First-principles data

formula, case, functional, remark, result
amorphous indium gallium oxide with an atomic In:Ga ratio of 1:5, "O vacancy (charge +1; the missing O was bonded to 1 In and 2 Ga; nearest metals In at 2.0 Å, Ga at 2.0 Å, Ga at 3.1 Å, Ga at 3.1 Å and Ga at 3.5 Å)", LAK on r2SCAN geometries, not checked against measurements; a learned potential made the glass; this form is never the stable one in HSE06, "In, Ga and H hyperfine-induced ESR width (SD of the full spectrum about its centre) 299.0 mT; standard deviation of the full EPR spectrum due to In, Ga and H hyperfine splittings excluding the largest-contributing nucleus 41.2 mT; fractional spin participation ratio in a supercell of approximately 180 atoms 0.045"
glassy InGaZnO4, "interstitial H (charge 0; as H on metal; nearest metals Zn at 1.8 Å, Ga at 2.5 Å, Ga at 2.6 Å, Ga at 2.8 Å and Zn at 2.9 Å)", r²SCAN, not checked against measurements; a learned potential made the glass; the structure isn't a minimum in HSE06; this form is never the stable one in HSE06, "In, Ga and H hyperfine-induced ESR width (SD of the full spectrum about its centre) 19.5 mT; standard deviation of the full EPR spectrum due to In, Ga and H hyperfine splittings excluding the largest-contributing nucleus 3.5 mT; fractional spin participation ratio in a supercell of approximately 170 atoms 0.030"
amorphous gallium zinc oxide with an atomic Ga:Zn ratio of 1:1, "O vacancy (charge +1; the missing O was bonded to 1 Ga and 3 Zn; nearest metals Zn at 1.9 Å, Zn at 2.0 Å, Zn at 2.1 Å, Ga at 2.1 Å and Ga at 3.2 Å)", HSE06 on r2SCAN geometries, not checked against measurements; a learned potential made the glass; this form is never the stable one in HSE06, "In, Ga and H hyperfine-induced ESR width (SD of the full spectrum about its centre) 3.5 mT; standard deviation of the full EPR spectrum due to In, Ga and H hyperfine splittings excluding the largest-contributing nucleus 2.7 mT; fractional spin participation ratio in a supercell of approximately 160 atoms 0.061"
amorphous In-Ga-Zn-O (In:Ga:Zn = 1:2:1), "O vacancy holding one H (charge 0; as H on metal; the missing O was bonded to 1 In and 2 Zn; nearest metals Zn at 1.8 Å, Zn at 1.8 Å, In at 2.6 Å, Ga at 3.3 Å and Ga at 3.7 Å)", r²SCAN, not checked against measurements; a learned potential made the glass; this form is never the stable one in HSE06, "In, Ga and H hyperfine-induced ESR width (SD of the full spectrum about its centre) 832.0 mT; standard deviation of the full EPR spectrum due to In, Ga and H hyperfine splittings excluding the largest-contributing nucleus 7.7 mT; fractional spin participation ratio in a supercell of approximately 170 atoms 0.026"
amorphous gallium zinc oxide with an atomic Ga:Zn ratio of 5:1, "O vacancy (charge +1; the missing O was bonded to 2 Ga and 1 Zn; nearest metals Ga at 1.5 Å, Zn at 2.3 Å, Ga at 2.4 Å, Ga at 3.0 Å and Zn at 3.5 Å)", LAK on r2SCAN geometries, not checked against measurements; a learned potential made the glass; this form is never the stable one in HSE06, "In, Ga and H hyperfine-induced ESR width (SD of the full spectrum about its centre) 116.5 mT; standard deviation of the full EPR spectrum due to In, Ga and H hyperfine splittings excluding the largest-contributing nucleus 2.8 mT; fractional spin participation ratio in a supercell of approximately 170 atoms 0.026"
amorphous Ga-Zn oxide (Ga:Zn = 2:1), "O vacancy (charge +1; the missing O was bonded to 2 Ga and 1 Zn; nearest metals Ga at 1.8 Å, Zn at 2.4 Å, Ga at 3.0 Å, Ga at 3.1 Å and Ga at 3.2 Å)", r²SCAN, not checked against measurements; a learned potential made the glass; this form is never the stable one in HSE06, "In, Ga and H hyperfine-induced ESR width (SD of the full spectrum about its centre) 134.1 mT; standard deviation of the full EPR spectrum due to In, Ga and H hyperfine splittings excluding the largest-contributing nucleus 3.4 mT; fractional spin participation ratio in a supercell of approximately 170 atoms 0.020"
amorphous In-Ga oxide (In:Ga = 1:2), "O vacancy holding two H (charge +1; as two H on metals; the missing O was bonded to 1 In and 2 Ga; nearest metals Ga at 1.8 Å, In at 2.4 Å, In at 3.1 Å, Ga at 3.3 Å and Ga at 3.4 Å)", HSE06 on r2SCAN geometries, not checked against measurements; a learned potential made the glass; this form is never the stable one in HSE06, "In, Ga and H hyperfine-induced ESR width (SD of the full spectrum about its centre) 19.8 mT; standard deviation of the full EPR spectrum due to In, Ga and H hyperfine splittings excluding the largest-contributing nucleus 14.5 mT; fractional spin participation ratio in a supercell of approximately 180 atoms 0.015"
glassy Ga2O3, "O vacancy holding one H (charge 0; as H on metal; the missing O was bonded to 3 Ga; nearest metals Ga at 2.2 Å, Ga at 2.4 Å, Ga at 2.6 Å, Ga at 3.1 Å and Ga at 3.3 Å)", r²SCAN, not checked against measurements; a learned potential made the glass; this form is never the stable one in HSE06, "In, Ga and H hyperfine-induced ESR width (SD of the full spectrum about its centre) 181.0 mT; standard deviation of the full EPR spectrum due to In, Ga and H hyperfine splittings excluding the largest-contributing nucleus 2.7 mT; fractional spin participation ratio in a supercell of approximately 180 atoms 0.014"